Calculated properties

* ordered MgGe₀.₅Sn₀.₅ in I4/mmm: r2SCAN meta-GGA computed band gap E_g 0.00 eV
* ZrPdAuSn in F-43m: DFT (PBEsol) (remark: without LO-TO splitting) highest phonon wavenumber at q = 0 (without LO–TO splitting) 142 1/cm